Simulation summary

* Rb2MgZnH6 [Fm-3m, #225]: WC calculated electronic band gap 0.2 eV
* NbVSn2O8 [Immm, #71]: HSEsol calculated electronic band gap 2.0 eV
* wurtzite ZnS(11-20) surface [P63mc, #186], 7.6 Å thick layer: PBE calculated electronic band gap 2.8 eV; vs observed: bulk ZnS (2H, P63mc): band gap 3.91 eV (2 K, gap at Gamma)
* Mg2GeSiN4 [Pc, #7]: HSE06@PBE calculated electronic band gap 4.8 eV
* InI(001) surface [Cmcm, #63], 11.7 Å thick layer: HSE06 calculated electronic band gap 2.0 eV
* TaNbO5 [Pmc21, #26]: HSE06@PBE calculated electronic band gap 4.5 eV
* CuS [Cmcm, #63]: PBEsol calculated electronic band gap 0.0 eV
* Al5InAs6 [Cm]: HSE06 calculated electronic band gap 2.1 eV
* InVSe4 [Pmn21, #31], 2D slab, 1-layer: LDA calculated electronic band gap 0.0 eV
* GaAl2P3(11-20) surface [P3m1, #156], 3.9 Å thick layer: HSE06@PBE calculated electronic band gap 2.9 eV
* Mg2SeTe [P-6m2, #187]: PBE calculated electronic band gap 1.1 eV
* BN, (110)-oriented film, slab thickness of about 9 Å: HSE06@PBE calculated electronic band gap 3.8 eV